Calculations on the (211) surface of Hf6AgHg in Pm-3 with r2SCAN+rVV10 yield an E_vac − EF of 3.9 eV.

Calculations on the monoclinic La2Tm3Ru2(1 0 -1) surface in C2/c with PBEsol yield an E_vac − EF of 2.8 eV.

With r²SCAN, we obtain for the orthorhombic MnFeB(3 0 1) surface in Fmmm an E_vac − EF of 4.3 eV.

Calculations on the orthorhombic ThRu2Be2(1 3 3) surface in Fddd with r²SCAN yield an E_vac − EF of 4.0 eV.

With r²SCAN, we obtain for the hexagonal Ac2CuGa3(20-21) surface in P6/mmm an E_vac − EF of 3.3 eV.

With r²SCAN, we obtain for the (103) surface of ZrMnFe in Imma an E_vac − EF of 3.8 eV.

With r²SCAN, we obtain for the B20 PtAl(1 1 0) surface an E_vac − EF of 4.7 eV.

With r²SCAN, we obtain for the orthorhombic BaCu6Si2(1 1 2) surface in Cmcm an E_vac − EF of 3.6 eV.

Calculations on the orthorhombic Ca5Ag2Sn4(2 1 0) surface in Pbam with r²SCAN yield an E_vac − EF of 3.1 eV.

With r²SCAN, we obtain for the tetragonal TiPd4Zn3(1 1 6) surface in I4/mmm an E_vac − EF of 4.5 eV.

Calculations on the tetragonal MnFe6Co(1 1 0) surface in P4/mmm with r²SCAN yield an E_vac − EF of 4.7 eV.

With r²SCAN, we obtain for the tetragonal Fe3NiAl4(1 0 4) surface in P4/mmm an E_vac − EF of 4.7 eV.